Calculated properties

Y3Si5/Si junction with La-first stacking and a doping level of 2.5 × 10²⁰/cm³; PBEsol interface lineup with HSE06 bulk band edges including spin-orbit coupling; energy barrier for electrons: 0.521 eV
B-type CoSi2 contact to 3 × 10²⁰ cm⁻³ doped Si with 1/3 monolayer of P in atomic plane 0; PBE; energy barrier for electrons: 0.422 eV; separation work: 2.44 J/m2; Fermi level depth in the slab's bands: 0.00 eV; log10 of the p-type specific contact resistivity: -9.02 Ω cm²
type-B NiSi2/Si interface at a doping concentration of 3 × 10²⁰ cm⁻³; r2SCAN; energy barrier for electrons: 0.683 eV; Fermi level depth in the slab's bands: 0.00 eV; log₁₀ ρc (n-type): -8.49 Ω cm²; log10 of the p-type specific contact resistivity: -9.09 Ω cm²
Ag–MgS–InP(110) heterostructure with 3 atomic planes of MgS; LDA; energy barrier for electrons: 0.983 eV; separation work: 1.34 J/m2
Pt–ZnS–GaP(110) heterostructure with 3 atomic planes of ZnS; LDA; energy barrier for electrons: 1.71 eV; log10 of the gap-state density at midgap: 12.86 per eV and cm²; separation work: 1.42 J/m2; FLP factor S: 0.32
Pt on P on Si(110); PBE; energy barrier for electrons: 1.02 eV; log10 of the gap-state density at midgap: 14.30 per eV and cm²; separation work: 2.96 J/m2